Crystal  System  Functional  Remark  Result  experimental value
Ge(100)-(2×1):Cl (one Cl per dimer atom) with 0.8 O per nm² adsorbed  reaction 1/2 O2(g) → O(surface), 1.28 nm² supercell  rev-vdW-DF2//r2SCAN+rVV10  r2SCAN+rVV10 missed its lab check on metals; a rebuilt layer, which a real surface needn't reach  mean energy change of the reaction on going from zero to this coverage -2.39 eV  -
GaP  Se replacing P  r2SCAN with HSE06 band edges + a hydrogenic model with r2SCAN's band mass  this method missed its lab check  (+/0) donor level above the valence band 2.23 eV; (+/0) donor level below the conduction band 0.03 eV  GaP (F-43m): defect level below the conduction band = 0.105 eV (for Se, donor); GaP (zincblende, F-43m): defect level below the conduction band = 0.102 eV (for Se, donor, P site)
bare W(110)  Cl atom (bonded to Al, and to W of the surface) of intact adsorbed AlMe2Cl, coverage 0.88 per nm²  r2SCAN ΔSCF on r2SCAN+rVV10 geometries  not checked against measurements; at best metastable, as a reacted form is lower  core-level Cl 2p3/2 binding-energy shift (relative to Cl bonded to Al in gaseous AlMe2Cl, after adding the adsorbate-free surface's work function) -1.49 eV; initial-state part of the Cl 2p3/2 shift (relative to Cl bonded to Al in gaseous AlMe2Cl, after adding the adsorbate-free surface's work function) 1.57 eV; final-state (screening) part of the Cl 2p3/2 shift (relative to Cl bonded to Al in gaseous AlMe2Cl, after adding the adsorbate-free surface's work function) -3.06 eV  -
gas-phase abstraction Ru(PhEt)(chd) + F → Ru(cyclo[C(CH2CH2)CHCHCHCHCH])(chd) + HF  PhEt: ethylbenzene, chd: 1,3-cyclohexadiene  transition-state theory with Eckart tunneling on PBE0-D3(BJ)//ωB97X-D3(BJ)  not checked against measurements; in ωB97M-V at 300 °C it's limited by collisions, so only an upper bound; overstated, as the saddle lies below the reactants  decadic logarithm of the reaction rate constant in cm³ per molecule per second at 100 °C in the high-pressure limit -9.3; decadic logarithm of the reaction rate constant in cm³ per molecule per second at 200 °C in the high-pressure limit -9.2; decadic logarithm of the reaction rate constant in cm³ per molecule per second at 300 °C in the high-pressure limit -9.2; decadic logarithm of the reaction rate constant in cm³ per molecule per second at 400 °C in the high-pressure limit -9.2  -